Calculated properties

r2SCAN+rVV10 predicts that a surface Ta atom (bonded to 10 Ta, and to 2 O of the adsorbate; 0.1 Å above the adsorbate-free surface's top heavy atom; one of 2 alike) beside reacted O3 (split into 3 × O (on Ta)) on adsorbate-free Ta(110) (coverage 0.81 × 10¹⁴ cm⁻²) (remark: other products may be lower) has a shortest Ta-Ta bond distance of 2.82 Å, a max. Ta-Ta bond distance of 3.51 Å, a shortest Ta–O bond length to the adsorbate of 2.05 Å and a longest Ta–O(ads) bond length of 2.07 Å.